{"compound": "tetragonal AgRh4Sr2Sb3", "space_group": "P-4m2", "method": "r2SCAN+SOC", "density of states within about 0.4 eV of the Fermi energy [states/eV per atom]": 0.610}
{"compound": "orthorhombic SiSn", "space_group": "Fmmm", "system": "neutral interstitial H (H(i)), simulation box of 32 atoms", "method": "HISS", "density of states within about 0.4 eV of the Fermi energy [states/eV per atom]": 0.152}
{"compound": "tetragonal Zr6HfMg", "space_group": "P4/mmm", "system": "Y substitutional on Zr (Y(Zr)) (next to 4 Hf and 8 Zr), 1/24 substitution", "method": "N12", "density of states within about 0.4 eV of the Fermi energy [states/eV per atom]": 1.248}
{"compound": "rhombohedral ZnCu2RuY4", "space_group": "R-3m", "system": "Cd substitutional on Cu (Cd(Cu)), 1/8 substitution", "method": "PBEsol", "density of states within about 0.4 eV of the Fermi energy [states/eV per atom]": 0.676}
{"compound": "tetragonal SnInMg14", "space_group": "P4/mmm", "method": "GAM", "density of states within about 0.4 eV of the Fermi energy [states/eV per atom]": 0.408}
{"compound": "trigonal Sn2AsTe", "space_group": "P-3m1", "system": "Se substitutional on Te (Se(Te)) (site 2 of 2), 1/9 substitution", "method": "r2SCAN+SOC", "density of states within about 0.4 eV of the Fermi energy [states/eV per atom]": 0.431}
{"compound": "Y2Ni4CuAs3", "space_group": "P-4m2", "system": "neutral Ni-on-As antisite (5-fold site), 30-atom cell", "method": "r2SCAN+rVV10", "remark": "doubtful: the average over energy may be far from the value at the Fermi level itself, and can even change the other way", "density of states within about 0.4 eV of the Fermi energy [states/eV per atom]": 0.606}
{"compound": "rock-salt VN", "method": "SCAN", "density of states within about 0.4 eV of the Fermi energy [states/eV per atom]": 0.830}
{"compound": "orthorhombic InPd3", "space_group": "Fmmm", "method": "WC", "density of states within about 0.4 eV of the Fermi energy [states/eV per atom]": 0.599}
{"compound": "shandite Sn2Co3Se2", "system": "neutral Co-site vacancy (V(Co)), simulation box of 28 atoms", "method": "HSE06", "density of states within about 0.4 eV of the Fermi energy [states/eV per atom]": 0.136, "spin polarization near the Fermi level [%]": 44.49, "maximum atom-resolved spin moment [μB]": 1.806}
{"compound": "blue gold (In2Au)", "system": "Si substitutional on Au (Si(Au)), 1/8 substitution", "method": "PBEsol", "density of states within about 0.4 eV of the Fermi energy [states/eV per atom]": 0.342}
{"compound": "rhombohedral Ga2Cu9Sc", "space_group": "R-3m", "system": "In substitutional on Ga (In(Ga)), 1/8 substitution", "method": "PBEsol", "density of states within about 0.4 eV of the Fermi energy [states/eV per atom]": 0.475}